Simulation summary

r2SCAN meta-GGA predicts that In diffusion along the [1-210] symmetric tilt boundary with a (10-12) boundary plane in hcp Ru (remark: this method missed its lab check) has a relative energy of substitutional In, referenced to the most stable In state there of 0.00 eV and an energy of the In–vacancy pair on the Ru lattice sites above the In ground-state configuration there of 0.93 eV.
DFT (PBEsol) predicts that In diffusion along the coincidence interface of Rh(111) with Ti-terminated TiN(111) (matched at 16:13 surface cells, rotated by 13.9°, TiN strained by -0.4% and -0.4%) (remark: the same calculation in r2SCAN missed its lab check; an idealized interface) has a relative energy of substitutional In, referenced to the most stable In state there of 0.00 eV.